First-principles data

At the r²SCAN level, orthorhombic ordered Hf0.25Zr0.75O2 in Amm2, no. 38 shows a mean electron mass of 0.87 m_e.
According to r2SCAN+D3(BJ), monoclinic Lu4AlNbO10 (lutetium aluminum niobium oxide) in Cc, no. 9 ((001)-plane biaxial strain: +1.5%) (remark: doubtful: the result may have an error that comes from the set-up or the analysis) has a mean electron mass of 1.56 m_e.
At the PBEsol+D3 level, lithium formate monohydrate (LiCH3O3) ((001)-plane biaxial strain: -0.5%) shows a mean electron mass of 2.89 m_e.
According to GGA-PBE, monoclinic ordered Si0.5Ge2.5N4 in Pm, no. 6 ([010] axis strained by +2.4%, remaining dimensions unchanged) has a mean electron mass of 0.26 m_e.
At the GLLB-SC level, orthorhombic BeCd2HgTe4 (beryllium cadmium mercury telluride) in Pmm2, no. 25 shows a mean electron mass of 0.10 m_e.
According to rev-vdW-DF2, monoclinic ordered GeS0.125Se0.875 in Cm, no. 8 ((001)-plane biaxial strain: +2.4%) has a mean electron mass of 0.27 m_e.
According to GFN1-xTB (tight binding), monoclinic ordered W0.75Mo0.25S0.5Se1.5 in Pm, no. 6 ([010] axis strained by +4.5%, remaining dimensions unchanged) has a mean electron mass of 0.86 m_e.
According to PBE+U, orthorhombic ordered Hf0.25Ti0.75O2 in Cmmm, no. 65 (remark: doubtful) has a mean electron mass of 0.92 m_e.
At the DFT-LDA level, tetragonal B3P2As in I-4m2, no. 119 shows a mean electron mass of 0.33 m_e.
According to PBEsol+U, trigonal Mg3Zn2CdS3Se3 in P31m, no. 157 (under uniaxial strain of -1.2% in the [0001] direction) has a mean electron mass of 0.16 m_e.
According to r²SCAN, monoclinic ordered Si0.5Ge0.5 in C2/c, no. 15 (remark: doubtful) has a mean electron mass of 0.26 m_e.
According to AM05, ScZnGaO4 in R3m (on the lattice of ScZnInO4) has a mean electron mass of 0.24 m_e.
According to PW91, cubic ordered In0.75Ga0.25P in P-43m, no. 215 ((001)-plane biaxial strain: -1%) has a mean electron mass of 0.07 m_e.
At the PBE+D3(BJ) level, hexagonal ordered W0.75Mo0.25Se2 in P-6m2, no. 187 (at 2 GPa) shows a mean electron mass of 0.45 m_e.
At the revPBE level, rock-salt SrSe in Fm-3m (+2.4% uniaxial strain along [001], other dimensions held) (remark: doubtful) shows a mean electron mass of 0.40 m_e.
At the optB88-vdW level, monoclinic ordered SrHf0.5Zr0.5O3 in C2/m, no. 12 shows a mean electron mass of 0.63 m_e.
At the GGA-PBEsol level, tetragonal KLaTiO4 (potassium lanthanum titanium oxide) in P4/nmm, no. 129 (ε_biax = +1.6% in the (001) plane, all other strains zero) shows a mean electron mass of 0.81 m_e.
At the GGA-PBEsol level, rhombohedral YAlO3 (yttrium aluminum oxide) in R32, no. 155 shows a mean electron mass of 0.48 m_e.
According to r²SCAN, orthorhombic SnPbSi2O8 in Imm2, no. 44 has a mean electron mass of 0.26 m_e.
At the DFT-LDA level, a 2D sheet of ordered GeTe0.5Se0.5 shows a mean electron mass of 0.11 m_e.
At the rSCAN level, monoclinic ordered AlP0.875As0.125 in Cm, no. 8 (at the lattice parameters of Ga8P7As) (remark: doubtful) shows a mean electron mass of 0.23 m_e.
According to r²SCAN, cubic NaTaO3 in Pm-3m (+1% biaxial strain in the (001) plane) (remark: doubtful) has a mean electron mass of 0.43 m_e.
At the r²SCAN level, rhombohedral ScInGa2O6 (scandium indium gallium oxide) in R3, no. 146 shows a mean electron mass of 0.31 m_e.
According to GGA-PBE, PbHfTa2Se8 in Cm has a mean electron mass of 0.37 m_e.
According to GGA-PBEsol, monoclinic ordered Mg0.5Zn0.5O in Cm, no. 8 ((100)-plane biaxial strain: -1%) has a mean electron mass of 0.27 m_e.
According to GGA-PBEsol, matlockite-type BaFCl in P4/nmm has a mean electron mass of 0.54 m_e.
According to GGA-PBE, monoclinic ordered Ge0.5Si0.5O2 in Cm, no. 8 ((100)-plane biaxial strain: -1%) has a mean electron mass of 0.65 m_e.
At the GGA-PBEsol level, tetragonal Ba3HfTi2O9 (barium hafnium titanium oxide) in P4/mmm, no. 123 (at 3 GPa) shows a mean electron mass of 0.61 m_e.
According to GGA-PBE, rhombohedral ordered AlP0.5Sb0.5 in R3m, no. 160 (strained +1.2% in shear between [1-100] and [11-20]) (remark: doubtful: the gap is so narrow that the bands may be inverted) has a mean electron mass of 0.15 m_e.
At the GGA-PBE level, Sn4GeSTe4 in R3m (remark: doubtful: the gap is so narrow that the bands may be inverted) shows a mean electron mass of 0.26 m_e.
According to GGA-PBEsol, cubic ordered Ba0.5Ca0.5HfO3 in Fm-3m, no. 225 (at the lattice parameters of BaCaTi2O6) has a mean electron mass of 0.43 m_e.
At the GGA-PBE level, PtPdSe2S2 in P21/c (remark: doubtful: it relaxed to a cell whose proportions differ from the given one's by over 8%) shows a mean electron mass of 0.73 m_e.